Relaxed structures from a DFT study of Ca on C's site in SiC (P63mc)

They can include metastable forms and reference structures, such as a clean host or a free molecule. Learned potentials proposed many of the starting structures, and made any amorphous part.

A periodic cell (C47CaSi48, charge +6), relaxed in r2SCAN:
96
Lattice="0 0 10.0772 9.2335 5.3309 0 0 10.6619 0" pbc="T T T"
Si 0.001 5.34 0.005
Si 3.087 5.348 0.013
Si 6.144 5.319 0.005
Si 1.551 7.976 0.006
Si 4.595 7.989 0.013
Si 3.091 10.651 0.005
Si 6.149 10.677 0.011
Si 4.641 13.319 0.014
Si 7.683 13.306 0.005
Si 9.227 7.057 1.662
C 1.536 2.656 1.876
C 0.001 5.32 1.903
C 3.084 5.325 1.896
C 6.157 5.326 1.898
C 1.536 7.987 1.89
C 4.615 7.994 1.894
C 7.692 7.986 1.879
C 3.075 10.659 1.9
C 6.15 10.653 1.894
C 4.618 13.324 1.895
C 7.697 13.315 1.889
C 9.231 15.944 1.857
Si 4.618 4.436 2.51
Si 1.548 4.458 2.484
Si -0.001 7.101 2.511
Si 3.074 7.104 2.496
Si 6.132 7.093 2.489
Si 1.553 9.751 2.485
Si 4.613 9.767 2.512
Si 7.685 9.787 2.483
Si 3.096 12.426 2.489
Si 6.157 12.431 2.496
Si 7.675 15.08 2.486
Ca 0.036 2.114 4.154
C 1.534 4.418 4.412
C 4.631 4.446 4.413
C 7.686 4.444 4.397
C 0 7.083 4.412
C 3.067 7.107 4.392
C 6.143 7.094 4.403
C 7.705 9.747 4.409
C 1.543 9.781 4.396
C 4.601 9.778 4.414
C 3.083 12.427 4.405
C 6.167 12.434 4.392
Si 4.7 13.346 5.048
Si 0.002 5.334 5.081
Si 6.152 5.325 5.073
Si 3.136 5.38 5.051
Si 1.54 7.931 5.054
Si 4.534 8.018 5.051
Si 3.082 10.657 5.073
Si 6.103 10.705 5.052
Si 7.694 13.257 5.054
Si 9.23 15.478 5.231
Si 2.163 2.992 5.332
Si 7.098 8.302 5.315
C 0.002 0.009 6.948
C 0.001 5.336 6.938
C 3.086 5.335 6.93
C 6.154 5.327 6.935
C 1.543 7.984 6.925
C 4.608 7.996 6.928
C 3.082 10.656 6.935
C 6.15 10.667 6.929
C 4.626 13.329 6.928
C 7.69 13.316 6.925
C 1.54 2.663 6.974
C 7.696 7.994 6.971
Si 0.003 3.592 7.566
Si 3.155 3.597 7.63
Si 1.544 6.212 7.581
Si 4.625 6.224 7.579
Si 7.666 6.2 7.563
Si 0.002 8.804 7.591
Si 3.068 8.883 7.579
Si 6.084 8.927 7.623
Si 1.572 11.531 7.563
Si 7.691 11.543 7.58
Si 4.611 11.555 7.579
Si 6.169 14.215 7.579
C 0.002 3.554 9.447
C 7.695 6.212 9.447
C 0.001 8.839 9.45
C 1.542 11.544 9.447
C 3.113 3.569 9.477
C 1.545 6.208 9.462
C 4.622 6.222 9.461
C 3.072 8.883 9.46
C 6.125 8.898 9.474
C 7.693 11.538 9.461
C 4.615 11.553 9.461
C 6.164 14.212 9.46
Si 1.581 2.686 9.986
Si 7.654 8.017 9.985
Si 0.001 10.594 9.973

A periodic cell (C47CaSi48, charge +5, atomic moments summing to 0.5 μB), relaxed in r2SCAN with forces of up to 0.32 eV/Å left:
96
Lattice="0 0 10.0772 9.2335 5.3309 0 0 10.6619 0" pbc="T T T"
Si 0.001 5.335 0.007
Si 3.09 5.344 0.012
Si 6.146 5.313 0.011
Si 1.547 7.97 0.01
Si 4.592 7.984 0.017
Si 3.088 10.645 0.01
Si 6.146 10.673 0.012
Si 4.644 13.315 0.017
Si 7.688 13.301 0.01
Si 9.229 7.012 1.607
C 9.232 15.913 1.846
C 1.536 2.649 1.858
C 0.001 5.318 1.909
C 3.091 5.32 1.895
C 6.158 5.317 1.899
C 1.54 7.979 1.893
C 4.616 7.987 1.899
C 7.698 7.978 1.866
C 3.075 10.649 1.9
C 6.145 10.649 1.896
C 4.618 13.317 1.9
C 7.693 13.309 1.894
Si 4.622 4.428 2.52
Si 1.559 4.462 2.476
Si 3.074 7.099 2.511
Si 6.136 7.083 2.495
Si 1.554 9.744 2.511
Si 4.609 9.76 2.521
Si 7.676 9.788 2.48
Si 3.094 12.416 2.493
Si 6.159 12.427 2.511
Si 9.232 12.435 2.524
Si 7.675 15.075 2.511
Ca 0.036 2.392 3.967
C 1.546 4.414 4.424
C 4.629 4.438 4.419
C 3.059 7.1 4.402
C 6.126 7.083 4.407
C 7.697 9.736 4.424
C 1.542 9.755 4.408
C 4.601 9.77 4.419
C 3.096 12.417 4.406
C 6.176 12.422 4.403
C 9.232 12.418 4.418
C 7.684 15.082 4.409
Si 4.706 13.337 5.049
Si 0.002 5.348 5.085
Si 6.166 5.307 5.066
Si 3.133 5.373 5.055
Si 1.53 7.968 5.053
Si 4.53 8.009 5.052
Si 3.066 10.64 5.065
Si 6.104 10.695 5.058
Si 7.702 13.295 5.052
Si 9.228 15.8 5.127
Si 2.147 2.947 5.34
Si 7.119 8.25 5.327
C 0.001 5.332 6.942
C 3.086 5.334 6.935
C 6.157 5.326 6.938
C 1.54 7.984 6.926
C 4.606 7.994 6.932
C 3.077 10.657 6.937
C 6.15 10.663 6.936
C 4.627 13.325 6.931
C 7.693 13.314 6.927
C 1.548 2.665 6.996
C 7.684 7.994 6.999
C -0.001 10.644 6.966
Si 0.001 3.586 7.569
Si 3.156 3.594 7.629
Si 1.545 6.219 7.578
Si 4.628 6.221 7.578
Si 7.686 6.188 7.566
Si 0.001 8.834 7.568
Si 3.061 8.881 7.577
Si 6.083 8.922 7.625
Si 1.55 11.519 7.564
Si 7.691 11.549 7.579
Si 4.608 11.551 7.577
Si 6.176 14.211 7.576
C 0.002 8.817 9.441
C 0.002 3.55 9.45
C 3.119 3.565 9.478
C 1.547 6.2 9.464
C 4.624 6.218 9.463
C 7.697 6.206 9.457
C 3.07 8.877 9.463
C 6.119 8.896 9.477
C 1.539 11.539 9.456
C 4.613 11.549 9.463
C 7.691 11.531 9.465
C 6.167 14.206 9.463
Si 1.587 2.686 9.986
Si 7.649 8.016 9.986
Si 0.001 10.563 9.968

A periodic cell (C47CaSi48, charge +5, atomic moments summing to 0.4 μB), relaxed in r2SCAN with forces of up to 0.23 eV/Å left:
96
Lattice="0 0 10.0772 9.2335 5.3309 0 0 10.6619 0" pbc="T T T"
Si 0.005 5.34 0.002
Si 6.148 5.315 0.005
Si 3.097 5.354 0.008
Si 1.554 7.975 0.006
Si 4.598 7.991 0.008
Si 3.094 10.649 0.003
Si 6.151 10.672 0.007
Si 4.652 13.319 0.008
Si 7.691 13.3 0.006
Si 9.196 7.061 1.545
C 1.543 2.66 1.82
C 0.007 5.324 1.897
C 3.096 5.331 1.89
C 6.161 5.322 1.891
C 1.54 7.991 1.891
C 4.62 7.992 1.889
C 7.682 7.993 1.859
C -0.001 10.623 1.853
C 6.158 10.65 1.893
C 3.081 10.658 1.896
C 4.629 13.325 1.891
C 7.699 13.316 1.887
Si 4.626 4.436 2.511
Si 1.559 4.467 2.468
Si 0.002 7.105 2.515
Si 3.079 7.113 2.505
Si 6.137 7.087 2.497
Si 1.552 9.759 2.495
Si 4.619 9.764 2.516
Si 7.696 9.778 2.488
Si 3.107 12.429 2.473
Si 6.167 12.424 2.505
Si 7.678 15.082 2.5
Ca 0.373 2.115 3.951
C 3.079 1.779 4.403
C 1.556 4.431 4.407
C 4.626 4.438 4.411
C 0 7.083 4.411
C 3.063 7.132 4.396
C 6.107 7.08 4.402
C 7.726 9.714 4.406
C 1.518 9.804 4.405
C 4.602 9.775 4.412
C 6.178 12.4 4.396
C 7.66 15.065 4.402
Si 3.138 5.401 5.037
Si 1.524 7.969 5.049
Si 4.56 8.015 5.048
Si 4.714 13.328 5.035
Si 7.694 13.267 5.047
Si 0.008 5.328 5.068
Si 6.153 5.314 5.061
Si 3.077 10.656 5.063
Si 6.127 10.656 5.052
Si 7.32 8.125 5.234
Si 9.175 15.681 5.193
Si 2.217 3.039 5.376
C 0.007 5.327 6.933
C 3.09 5.335 6.923
C 6.159 5.325 6.934
C 1.543 7.987 6.922
C 4.609 7.996 6.925
C 3.084 10.658 6.931
C 6.157 10.658 6.925
C 4.631 13.323 6.921
C 7.697 13.31 6.923
C 1.556 2.668 6.992
C 7.683 7.99 6.996
C 9.232 15.972 6.987
Si 0.001 3.578 7.559
Si 3.168 3.598 7.633
Si 1.545 6.217 7.57
Si 4.634 6.229 7.57
Si 7.682 6.197 7.57
Si 0.004 8.819 7.581
Si 3.071 8.879 7.571
Si 6.102 8.912 7.593
Si 1.563 11.525 7.556
Si 4.622 11.546 7.57
Si 7.694 11.54 7.571
Si 6.18 14.211 7.569
C 0.005 3.551 9.447
C 0.006 8.823 9.448
C 1.546 11.544 9.447
C 3.131 3.576 9.472
C 1.552 6.206 9.456
C 4.63 6.223 9.455
C 7.699 6.211 9.459
C 3.073 8.882 9.457
C 6.115 8.904 9.457
C 7.696 11.532 9.457
C 4.618 11.554 9.457
C 6.173 14.209 9.454
Si 1.601 2.693 9.969
Si 7.635 8.028 9.973
Si 0.007 10.573 9.969

A periodic cell (C91CaSi92, charge +5, atomic moments summing to 0.5 μB), relaxed in r2SCAN:
184
Lattice="1.5389 7.9964 10.0772 10.7724 7.9964 0 -9.2335 10.6619 0" pbc="T T T"
Si 6.154 5.35 0.012
Si -4.615 8.002 0
Si -1.542 8.002 0.003
Si 1.541 8.003 0.002
Si -3.079 10.659 0.004
Si -0.001 10.66 0.01
Si 3.075 10.662 0.004
Si -4.612 13.324 0.005
Si -1.535 13.32 0.013
Si 1.536 13.32 0.015
Si 4.629 13.321 0.013
Si -0.012 15.98 0.003
Si 3.092 15.991 0.012
Si -0.005 1.711 1.58
C 1.535 2.667 1.846
C 9.233 10.665 1.847
C 1.538 18.604 1.837
C 0 5.335 1.896
C 3.09 5.336 1.879
C -4.621 8 1.886
C -1.541 7.998 1.889
C 1.538 7.998 1.889
C 4.619 8 1.883
C 7.694 8 1.888
C -6.156 10.666 1.888
C -3.08 10.663 1.887
C -0.001 10.664 1.89
C 3.075 10.666 1.887
C 6.155 10.668 1.881
C -4.62 13.333 1.888
C -1.539 13.329 1.889
C 1.536 13.33 1.891
C 4.614 13.329 1.892
C 7.681 13.332 1.88
C -3.073 16 1.892
C 0 15.992 1.884
C 3.077 15.995 1.89
Si -1.561 4.478 2.465
Si 1.559 4.479 2.465
Si -3.081 7.123 2.508
Si -0.002 7.128 2.515
Si 3.079 7.125 2.504
Si 6.147 7.111 2.519
Si -4.608 9.771 2.518
Si -1.538 9.777 2.517
Si 1.536 9.778 2.515
Si 4.606 9.775 2.502
Si 7.673 9.768 2.48
Si -6.139 12.431 2.485
Si -3.069 12.434 2.509
Si 0 12.437 2.52
Si 3.073 12.44 2.518
Si 6.142 12.444 2.508
Si -4.604 15.11 2.508
Si -1.538 15.101 2.518
Si 1.538 15.101 2.519
Si 4.619 15.104 2.518
Si -0.022 17.755 2.504
Si 3.099 17.757 2.506
Ca 1.553 21.054 3.966
C 1.542 4.424 4.411
C -0.002 7.101 4.41
C 3.076 7.127 4.401
C -4.619 9.779 4.41
C -1.539 9.773 4.41
C 1.531 9.774 4.41
C 4.591 9.768 4.4
C 7.677 9.761 4.393
C -6.141 12.427 4.397
C -3.054 12.428 4.402
C 0.003 12.441 4.411
C 3.074 12.443 4.411
C 6.147 12.446 4.409
C 9.233 12.417 4.408
C -4.606 15.111 4.407
C -1.541 15.104 4.409
C 1.538 15.108 4.411
C 4.619 15.108 4.41
C 7.693 15.123 4.404
C -3.078 17.777 4.413
C -0.015 17.764 4.4
C 3.088 17.767 4.401
Si -1.539 8.009 5.036
Si 1.533 8.009 5.029
Si 4.621 8.002 5.037
Si -3.074 10.652 5.035
Si -0.005 10.668 5.027
Si 3.055 10.672 5.027
Si 6.059 10.682 5.035
Si -4.517 13.345 5.04
Si -1.521 13.33 5.036
Si 1.536 13.329 5.034
Si 4.596 13.34 5.037
Si 7.633 13.394 5.046
Si -3.059 16.004 5.043
Si -0.004 15.964 5.044
Si 3.081 15.966 5.044
Si 6.145 16.005 5.041
Si -6.094 16.057 5.038
Si -0.004 5.364 5.069
Si 1.535 18.455 5.136
Si -1.549 18.638 5.055
Si 4.626 18.636 5.057
Si 8.644 10.945 5.322
Si -7.094 13.618 5.331
C 1.539 7.994 6.918
C -3.083 10.666 6.918
C -0.005 10.668 6.919
C 3.076 10.669 6.918
C 6.155 10.669 6.921
C -4.612 13.334 6.925
C -1.538 13.336 6.92
C 1.537 13.337 6.923
C 4.615 13.34 6.921
C 7.69 13.337 6.93
C 10.767 13.331 6.927
C -6.147 15.996 6.921
C -3.076 16.002 6.926
C 0 15.999 6.928
C 3.077 15.999 6.928
C 6.155 16.003 6.924
C 9.23 15.997 6.923
C -4.616 18.666 6.923
C -1.542 18.663 6.927
C 4.617 18.664 6.928
C 1.538 18.659 6.969
C -0.007 21.328 6.984
C 3.081 21.329 6.986
Si -0.003 8.893 7.524
Si 3.076 8.893 7.525
Si -1.552 11.562 7.528
Si 1.533 11.562 7.521
Si 4.609 11.572 7.534
Si -7.691 16.88 7.536
Si 7.633 11.595 7.637
Si -3.061 14.23 7.562
Si -0.001 14.219 7.556
Si 3.074 14.221 7.556
Si 6.141 14.238 7.561
Si 9.228 14.236 7.566
Si -4.6 16.896 7.562
Si -1.537 16.879 7.566
Si 1.539 16.855 7.589
Si 4.617 16.88 7.564
Si 7.691 16.89 7.555
Si -3.082 19.547 7.562
Si -0.017 19.522 7.587
Si 3.093 19.521 7.587
Si 6.161 19.543 7.563
Si 1.537 22.248 7.588
Si 4.682 22.25 7.64
C 3.075 8.886 9.438
C -1.573 11.573 9.426
C 1.538 11.56 9.432
C 4.648 11.572 9.428
C 6.161 14.226 9.449
C 7.696 16.887 9.448
C 10.774 16.882 9.438
C 3.078 24.827 9.42
C -3.084 14.224 9.45
C -0.003 14.22 9.453
C 3.079 14.219 9.453
C 9.236 14.22 9.454
C -4.62 16.887 9.452
C -1.54 16.885 9.454
C 1.538 16.879 9.467
C 4.616 16.886 9.453
C -0.003 19.547 9.46
C 3.076 19.548 9.46
C -3.078 19.554 9.451
C 6.149 19.551 9.45
C -1.54 22.222 9.487
C 1.537 22.208 9.456
C 4.624 22.212 9.488
Si 1.538 7.919 9.949
Si -0.051 10.701 9.953
Si 3.123 10.7 9.956
Si -1.548 13.348 10.061
Si 1.538 13.349 10.062
Si 4.625 13.351 10.062
Si 6.154 16.003 10.072
Si 9.218 15.993 10.071
Si -4.605 18.656 10.072
Si 7.676 18.66 10.066

A periodic cell (C47CaSi48, charge +5, net moment 1 μB), relaxed in HSE06:
96
Lattice="0 0 10.0772 9.2335 5.3309 0 0 10.6619 0" pbc="T T T"
Si 0.001 5.335 0.006
Si 3.091 5.346 0.011
Si 6.147 5.314 0.009
Si 1.548 7.968 0.009
Si 4.59 7.984 0.016
Si 3.088 10.646 0.009
Si 6.145 10.675 0.011
Si 4.646 13.314 0.017
Si 7.687 13.299 0.009
Si 9.228 7.015 1.614
C 9.232 15.916 1.846
C 1.53 2.65 1.858
C 0.001 5.319 1.909
C 3.091 5.321 1.896
C 6.156 5.32 1.899
C 1.54 7.98 1.893
C 4.617 7.987 1.899
C 7.702 7.979 1.864
C 6.145 10.649 1.896
C 3.077 10.651 1.9
C 4.617 13.318 1.9
C 7.693 13.31 1.893
Si 4.621 4.429 2.52
Si 1.558 4.463 2.477
Si 3.074 7.1 2.509
Si 6.138 7.086 2.494
Si 1.557 9.744 2.51
Si 4.61 9.76 2.521
Si 7.676 9.79 2.479
Si 3.092 12.418 2.492
Si 6.158 12.428 2.51
Si 9.232 12.436 2.523
Si 7.672 15.075 2.51
Ca 0.032 2.412 3.976
C 1.543 4.409 4.423
C 4.625 4.436 4.42
C 3.058 7.099 4.401
C 6.133 7.085 4.407
C 7.7 9.732 4.423
C 1.547 9.753 4.407
C 4.606 9.768 4.42
C 3.091 12.419 4.406
C 6.177 12.421 4.402
C 9.232 12.417 4.417
C 7.68 15.081 4.408
Si 4.528 8.007 5.049
Si 4.708 13.335 5.047
Si 0.002 5.348 5.085
Si 6.162 5.307 5.067
Si 3.13 5.373 5.053
Si 1.53 7.968 5.051
Si 3.07 10.64 5.065
Si 6.107 10.696 5.055
Si 7.702 13.295 5.051
Si 9.229 15.773 5.139
Si 2.145 2.949 5.342
Si 7.115 8.256 5.329
C 0.001 5.333 6.942
C 3.085 5.331 6.933
C 6.156 5.324 6.938
C 1.541 7.982 6.926
C 4.609 7.994 6.929
C 3.078 10.656 6.937
C 6.151 10.661 6.933
C 4.625 13.324 6.929
C 7.692 13.313 6.926
C 1.549 2.666 6.997
C 7.685 7.995 6.998
C 0 10.644 6.975
Si 0.002 3.589 7.571
Si 3.159 3.595 7.634
Si 1.546 6.219 7.578
Si 4.627 6.22 7.576
Si 7.682 6.187 7.57
Si 0.001 8.831 7.567
Si 3.062 8.879 7.576
Si 6.081 8.923 7.629
Si 1.553 11.519 7.569
Si 4.609 11.55 7.576
Si 7.691 11.549 7.578
Si 6.174 14.209 7.576
C 0.002 8.812 9.441
C 0.002 3.548 9.453
C 3.122 3.567 9.481
C 1.547 6.199 9.464
C 4.625 6.219 9.461
C 7.7 6.208 9.463
C 3.07 8.878 9.462
C 6.116 8.898 9.479
C 1.537 11.54 9.461
C 4.612 11.55 9.461
C 7.691 11.53 9.464
C 6.167 14.207 9.462
Si 1.59 2.688 9.983
Si 7.645 8.018 9.982
Si 0.001 10.558 9.963

A periodic cell (C47CaSi48, charge +6), relaxed in HSE06:
96
Lattice="0 0 10.0772 9.2335 5.3309 0 0 10.6619 0" pbc="T T T"
Si 0.001 5.34 0.004
Si 3.087 5.349 0.012
Si 6.145 5.32 0.004
Si 1.553 7.975 0.005
Si 4.593 7.988 0.012
Si 3.089 10.652 0.004
Si 6.148 10.679 0.011
Si 4.643 13.318 0.013
Si 7.682 13.305 0.005
Si 9.228 7.061 1.666
C 1.534 2.656 1.876
C 0 5.323 1.904
C 3.082 5.323 1.896
C 6.155 5.326 1.899
C 1.536 7.987 1.889
C 4.616 7.993 1.895
C 7.694 7.987 1.878
C 3.077 10.658 1.9
C 6.151 10.653 1.895
C 4.617 13.323 1.896
C 7.696 13.318 1.889
C 9.232 15.949 1.855
Si 4.617 4.435 2.511
Si 1.545 4.458 2.484
Si 3.074 7.103 2.494
Si 6.134 7.093 2.489
Si 1.554 9.752 2.485
Si 4.614 9.766 2.512
Si 7.687 9.788 2.484
Si 3.095 12.425 2.489
Si 6.157 12.432 2.494
Si 9.232 12.435 2.511
Si 7.675 15.082 2.486
Ca 0.033 2.1 4.161
C 1.531 4.413 4.412
C 4.627 4.445 4.414
C 7.688 4.449 4.397
C 0 7.085 4.412
C 3.065 7.106 4.39
C 6.146 7.095 4.404
C 7.708 9.742 4.41
C 1.542 9.785 4.396
C 4.605 9.777 4.414
C 3.081 12.429 4.405
C 6.168 12.434 4.39
Si 3.133 5.38 5.048
Si 4.531 8.017 5.048
Si 4.704 13.347 5.046
Si 0.002 5.336 5.08
Si 6.15 5.325 5.073
Si 1.542 7.932 5.051
Si 3.085 10.657 5.072
Si 6.105 10.707 5.05
Si 7.692 13.259 5.052
Si 9.231 15.456 5.242
Si 2.159 2.99 5.332
Si 7.096 8.305 5.318
C 0.001 0.012 6.95
C 0.002 5.337 6.937
C 3.084 5.334 6.927
C 6.152 5.326 6.935
C 1.543 7.986 6.923
C 4.61 7.997 6.925
C 3.084 10.657 6.934
C 6.152 10.665 6.926
C 4.625 13.328 6.926
C 7.691 13.317 6.923
C 1.542 2.665 6.975
C 7.696 7.995 6.971
Si 0.002 3.595 7.569
Si 3.158 3.599 7.633
Si 1.546 6.214 7.579
Si 4.623 6.224 7.578
Si 7.663 6.199 7.565
Si 0.002 8.804 7.594
Si 3.07 8.884 7.578
Si 6.081 8.928 7.627
Si 1.575 11.53 7.566
Si 7.692 11.544 7.58
Si 4.614 11.555 7.578
Si 6.167 14.214 7.578
C 7.697 6.214 9.449
C 1.54 11.545 9.45
C 0.002 3.552 9.45
C 3.115 3.569 9.479
C 1.545 6.207 9.461
C 4.622 6.222 9.46
C 0.002 8.836 9.451
C 3.072 8.883 9.459
C 6.123 8.9 9.476
C 7.693 11.538 9.461
C 4.615 11.553 9.46
C 6.165 14.213 9.46
Si 1.583 2.687 9.984
Si 7.652 8.018 9.981
Si 0.001 10.591 9.967

A periodic cell (C47CaSi48, charge +5, net moment 1 μB), relaxed in DD-RSH-CAM:
96
Lattice="0 0 10.0772 9.2335 5.3309 0 0 10.6619 0" pbc="T T T"
Si 0.001 5.335 0.005
Si 3.091 5.346 0.011
Si 6.146 5.314 0.009
Si 1.548 7.968 0.009
Si 4.59 7.984 0.016
Si 3.088 10.646 0.009
Si 6.145 10.675 0.011
Si 4.646 13.314 0.017
Si 7.687 13.299 0.009
Si 9.228 7.014 1.613
C 9.232 15.915 1.847
C 1.531 2.651 1.858
C 0.001 5.32 1.909
C 3.091 5.321 1.895
C 6.155 5.319 1.899
C 1.54 7.98 1.893
C 4.617 7.987 1.899
C 7.701 7.98 1.865
C 6.144 10.65 1.896
C 3.077 10.651 1.9
C 4.617 13.318 1.9
C 7.693 13.31 1.893
Si 4.621 4.428 2.52
Si 1.558 4.463 2.476
Si 3.074 7.1 2.509
Si 6.138 7.086 2.494
Si 1.557 9.744 2.509
Si 4.61 9.76 2.521
Si 7.676 9.79 2.479
Si 3.091 12.418 2.492
Si 6.158 12.428 2.51
Si 9.232 12.437 2.523
Si 7.672 15.075 2.51
Ca 0.032 2.416 3.973
C 1.543 4.41 4.423
C 4.625 4.436 4.42
C 3.058 7.099 4.401
C 6.132 7.083 4.406
C 7.701 9.732 4.422
C 1.548 9.753 4.406
C 4.606 9.768 4.42
C 3.091 12.418 4.405
C 6.178 12.421 4.402
C 9.232 12.417 4.417
C 7.679 15.081 4.408
Si 4.529 8.007 5.049
Si 4.708 13.335 5.047
Si 0.002 5.348 5.085
Si 6.162 5.307 5.067
Si 3.13 5.373 5.053
Si 1.53 7.967 5.051
Si 3.07 10.64 5.066
Si 6.107 10.695 5.055
Si 7.702 13.295 5.051
Si 9.229 15.77 5.14
Si 2.145 2.948 5.342
Si 7.116 8.255 5.329
C 0.001 5.334 6.942
C 3.084 5.331 6.933
C 6.156 5.324 6.939
C 1.541 7.983 6.926
C 4.608 7.993 6.929
C 3.078 10.655 6.937
C 6.151 10.661 6.933
C 4.625 13.324 6.929
C 7.692 13.313 6.926
C 1.549 2.665 6.998
C 7.685 7.994 7
C -0.001 10.644 6.976
Si 0.002 3.589 7.571
Si 3.159 3.595 7.634
Si 1.546 6.219 7.578
Si 4.627 6.22 7.576
Si 7.682 6.187 7.57
Si 0.001 8.831 7.567
Si 3.062 8.879 7.576
Si 6.081 8.923 7.629
Si 1.554 11.519 7.568
Si 4.61 11.55 7.576
Si 7.691 11.549 7.578
Si 6.174 14.209 7.576
C 0.002 8.811 9.441
C 0.003 3.549 9.453
C 3.123 3.567 9.481
C 1.547 6.199 9.464
C 4.625 6.219 9.462
C 7.7 6.208 9.463
C 3.07 8.878 9.462
C 6.115 8.898 9.479
C 1.537 11.54 9.461
C 4.612 11.55 9.462
C 7.691 11.53 9.464
C 6.167 14.207 9.463
Si 1.59 2.688 9.983
Si 7.645 8.018 9.982
Si 0.001 10.558 9.963

A periodic cell (C47CaSi48, charge +6), relaxed in DD-RSH-CAM:
96
Lattice="0 0 10.0772 9.2335 5.3309 0 0 10.6619 0" pbc="T T T"
Si 0.001 5.34 0.004
Si 3.087 5.349 0.012
Si 6.145 5.32 0.004
Si 1.553 7.975 0.005
Si 4.593 7.988 0.012
Si 3.09 10.652 0.003
Si 6.148 10.679 0.011
Si 4.643 13.318 0.013
Si 7.682 13.305 0.005
Si 9.228 7.061 1.666
C 1.535 2.656 1.876
C 0 5.324 1.904
C 3.083 5.323 1.896
C 6.155 5.326 1.899
C 1.536 7.987 1.889
C 4.616 7.993 1.894
C 7.694 7.987 1.879
C 3.077 10.658 1.9
C 6.151 10.653 1.895
C 4.617 13.324 1.896
C 7.696 13.318 1.889
C 9.232 15.948 1.855
Si 4.617 4.435 2.511
Si 1.545 4.457 2.484
Si 3.074 7.103 2.494
Si 6.134 7.093 2.489
Si 1.554 9.752 2.484
Si 4.614 9.766 2.512
Si 7.687 9.787 2.484
Si 3.095 12.425 2.488
Si 6.157 12.432 2.494
Si 9.232 12.435 2.511
Si 7.675 15.082 2.485
Ca 0.033 2.101 4.161
C 1.53 4.413 4.412
C 4.628 4.445 4.414
C 7.687 4.449 4.396
C 0 7.085 4.412
C 3.065 7.106 4.39
C 6.146 7.094 4.403
C 7.709 9.743 4.41
C 1.543 9.786 4.395
C 4.604 9.777 4.414
C 3.081 12.428 4.404
C 6.168 12.433 4.39
Si 3.133 5.38 5.049
Si 4.531 8.017 5.048
Si 4.704 13.347 5.047
Si 0.002 5.336 5.081
Si 6.15 5.325 5.074
Si 1.542 7.932 5.052
Si 3.085 10.657 5.073
Si 6.104 10.706 5.05
Si 7.692 13.259 5.052
Si 9.231 15.457 5.241
Si 2.159 2.99 5.332
Si 7.096 8.305 5.318
C 0.002 5.338 6.938
C 3.084 5.334 6.927
C 6.151 5.326 6.935
C 1.544 7.986 6.923
C 4.61 7.996 6.926
C 3.084 10.657 6.934
C 6.152 10.665 6.927
C 4.625 13.328 6.926
C 7.691 13.317 6.924
C 0.001 0.013 6.951
C 1.54 2.665 6.976
C 7.697 7.995 6.972
Si 0.002 3.596 7.569
Si 3.159 3.599 7.633
Si 1.546 6.214 7.58
Si 4.623 6.224 7.578
Si 7.662 6.199 7.565
Si 0.002 8.804 7.594
Si 3.07 8.884 7.578
Si 6.081 8.928 7.627
Si 1.575 11.53 7.565
Si 7.692 11.544 7.58
Si 4.614 11.555 7.578
Si 6.167 14.214 7.578
C 7.697 6.213 9.449
C 1.541 11.545 9.449
C 0.002 3.553 9.45
C 3.115 3.57 9.48
C 1.546 6.208 9.461
C 4.623 6.222 9.46
C 0.002 8.835 9.451
C 3.072 8.883 9.46
C 6.122 8.9 9.477
C 7.693 11.538 9.461
C 4.615 11.553 9.46
C 6.165 14.213 9.46
Si 1.583 2.687 9.983
Si 7.652 8.018 9.981
Si 0.001 10.591 9.966
